When an O atom (bonded to 2 Ga and 1 Zn; 3.27 Å from the defect) at interstitial H (charge -1; as a hydroxyl; nearest metals Ga at 2.4 Å, In at 2.4 Å, Ga at 2.6 Å, Ga at 2.7 Å and Ga at 3.3 Å) in amorphous InGaZnO_x (In/Ga/Zn molar ratio 1/4/1) is calculated with LAK on r²SCAN geometries (remark: such values missed their lab check; a learned potential made the glass; metals trap two of the electrons, and in HSE06 such forms are almost never as stable as charge +1; includes a lasting rearrangement of the glass), the ¹⁷O NMR quadrupolar coupling parameter C_Q is 5.91 MHz.